First-principles data

MnAgCuAl (space group F-43m) (-2% biaxial strain in the (001) plane) was studied in GGA-PBEsol, where its volume equals 14.1 A^3/atom.